| Compound | Space group | Case | Method | Result | measured |
|---|---|---|---|---|---|
| HfTiSe4 | P-3m1 | Br substituting for Se (next to 3 Ti), 1 in 16 | r2SCAN+D3(BJ) | lattice constant a 3.657 Å; lattice constant c 12.26 Å; mean distance from the doped site to its 3 nearest neighbours 2.705 Å; change in volume per atom 0.715 % | - |
| SnGeC2 | #156 | Al dopant on a Ge site (AlGe) (site 2 of 2), 1 out of 8 | DFT (PBE) | lattice constant a 3.426 Å; lattice constant c 11.26 Å; mean distance from the doped site to its 4 nearest neighbours 2.065 Å; change in volume per atom -0.103 % | - |
| rock-salt PbSe | - | - | r2SCAN meta-GGA | lattice constant a 6.178 Å; density 8.062 g/cm³; mean distance to the nearest neighbour 3.089 Å; shortest distance between two atoms 3.089 Å | a = 6.122 Å (cubic), density 8.1 g/cm³ (300 K) |
| GeSc2Se2Te2 | #44 | Li dopant on a Ge site (LiGe), 1 out of 5 | DFT (PBEsol) | lattice constant a 5.583 Å; lattice constant b 5.661 Å; lattice constant c 11.20 Å; mean distance from the doped site to its 6 nearest neighbours 2.830 Å; change in volume per atom -0.381 % | - |
| Sr2VO4 | - | (001) film, about 13 Å thick | DFT (PBEsol) | lattice constant a 3.778 Å; mean distance to the nearest neighbour 2.101 Å; height between the outermost atoms 10.25 Å | - |
| InGaAlN3 | P3m1 | - | DFT (PBEsol) | lattice constant a 3.266 Å; lattice constant c 16.05 Å | - |
| InAlSb2 | R3m | - | DFT (PBE) | lattice constant a 4.545 Å; lattice constant c 22.28 Å; density 4.816 g/cm³; mean distance to the nearest neighbour 2.740 Å; shortest distance between two atoms 2.692 Å | - |
| ScGaO3 | #161 | N dopant on an O site (NO), with 16.7% nitrogen | DFT (PBE) | lattice constant a 5.253 Å; lattice constant c 14.14 Å; mean distance from the doped site to its 4 nearest neighbours 2.156 Å; change in volume per atom 2.963 % | - |
| monoclinic GaAlO3 | C2/m | - | DFT (PBEsol) | lattice constant a 12.11 Å; lattice constant b 3.000 Å; lattice constant c 5.718 Å; β of the conventional cell 103.5 ° | - |
| TiNiSi4 | R-3m | - | DFT (PBE) | lattice constant a 3.672 Å; lattice constant c 22.91 Å; density 4.076 g/cm³; mean distance to the nearest neighbour 2.378 Å; shortest distance between two atoms 2.303 Å | - |
| MgGeO3 | #8 | - | DFT (PBEsol) | lattice constant a 12.45 Å; lattice constant b 2.977 Å; lattice constant c 6.019 Å | - |
| Hf3ZrN4 | #221 | Ti dopant on a Zr site (TiZr), 1 out of 4 | DFT (PBE) | lattice constant a 4.532 Å; mean distance from the doped site to its 6 nearest neighbours 2.220 Å; change in volume per atom -1.194 % | - |